Computed values

Task: estimate the PET-MAD-S 1.6+D3(BJ) (machine-learned potential) result for monoclinic TeSePtS6 (Cm) (remark: doubtful: the cell and its end members may not have kept one structure).
Answer: formation energy referenced to the C2/m phases of Te2PtS6 and Se2PtS6 2.415 meV per atom